Simulation summary

| crystal | case | functional | remark | lowest temperature of the ALD window (scanned from 50 to 400 °C) [°C] |
|---|---|---|---|---|
| thermal ALD of Ru on Ru(10-15) from Ru(Me-amd)2(CO)2, then O3 | doses: 10 Pa for 2 s then 100 Pa for 10 s, with 5 s purges, Me-amd: N,N'-dimethylacetamidinate | a mean-field microkinetic model on optB88-vdW//rev-vdW-DF2 (worse than guessing on published processes) | this model missed its lab check; every site acts as a step edge in the model; the precursor already loosens a ligand as it lands; the model has no sink for the precursor's carbon, so any that stays limits growth; saturation is unsure, as dense layers rebuild the surface; near this end, growth that counts as self-limited may still rise with the dose | 250 |
| iridium thermal ALD on the Ir(100) surface by alternating Ir(CH$_2$CHCH$_2$)$_3$ and O$_3$ pulses | doses: 10 Pa for 2 s then 100 Pa for 10 s, with 5 s purges | a mean-field microkinetic model on optB88-vdW//rev-vdW-DF2 (worse than guessing on published processes) | this model missed its lab check; the model has no sink for the precursor's carbon, so any that stays limits growth | 125 |
| thermal Mo(EtBz)2/O$_3$/H$_2$ ALD of Mo on Mo(111) | doses: 10 Pa for 2 s then 100 Pa for 10 s then 100 Pa for 10 s, with 5 s purges, PhEt: ethylbenzene | a mean-field microkinetic model on rev-vdW-DF2 (worse than guessing on published processes) | this model missed its lab check; the precursor already loosens a ligand as it lands; the model has no sink for the precursor's carbon, so any that stays limits growth; saturation is unsure, as dense layers rebuild the surface; rests on which adsorbates are assumed to crowd each other; the precursor may go on decomposing, so the real window may end far lower; the film may be impure; by-products leave only because the model's crowding weakens their binding | 325 |